Computed values

PrPtSn in F-43m / DFT (r2SCAN) / projected density of states (PDOS) of platinum d orbitals at E$_{F}$ 0.69 per eV per Pt atom